| Crystal | Symmetry | Case | Method | Result |
|---|---|---|---|---|
| AlGaNiAg | #99 | - | hybrid DFT (HSE06) | bulk modulus 114 GPa |
| Sn3ZnO4 | Amm2 | -3% biaxial strain in the (001) plane | MS0 | calculated smallest direct gap 2.125 eV |